| Crystal | Symmetry | Method | Remark | Alloy formation enthalpy from the Fmmm parent compounds Ta5Nb4 and Ti5Nb4 [meV/atom] |
|---|---|---|---|---|
| Ta2Ti3Nb4 | Fmmm, no. 69 | PET-MAD-S 1.6 (machine-learned potential) | doubtful: the cell and its end members may not have kept one structure | 4.448 |